First-principles data

LuNa₃Cl₆ in R3̄, #148
functional: r2SCAN+rVV10 shifted to the HSE06 gap
n(0): 1.65
high-frequency dielectric constant: 2.73
589 nm refractive index: 1.68
Δn(λ → ∞): 0.010
589 nm birefringence: 0.011
V-number: 44

MnGdRbS₃ in Cmcm, #63
functional: r2SCAN+rVV10 shifted to the HSE06 gap
n(0): 2.17
high-frequency dielectric constant: 4.71
589 nm refractive index: 2.28
Δn(λ → ∞): 0.184
589 nm birefringence: 0.242
V-number: 14